First-principles data

Within PBEsol, InGa2As3 in #8 is found to have a volume of 24.5 Å³ per atom.